{"compound": "Zn replacing Al near the interface of an amorphous Al2O3 layer on amorphous In3GaZn2O8", "system": "interface 1, depth 1.3 Å into a-Al2O3, 4 oxygen neighbors", "method": "HISS", "remark": "one site in one model; a metastable level in HSE06; includes a wider rearrangement of the stack; involves a charge at which the stack's own anions bond to each other; the same calculation in HSE06 missed its lab check", "(+1/0) charge transition level above the a-In3GaZn2O8 VBM [eV]": 2.08}
{"compound": "N replacing O near the interface of an amorphous HfO2 layer on amorphous In3GaZn2O8", "system": "in the amorphous In3GaZn2O8, 0.5 Å away from interface 1", "method": "r2SCAN", "remark": "one site in one model; a metastable level in HSE06; the glass itself may hold the carrier; the same calculation in HSE06 missed its lab check", "(+1/0) charge transition level above the a-In3GaZn2O8 VBM [eV]": 0.14}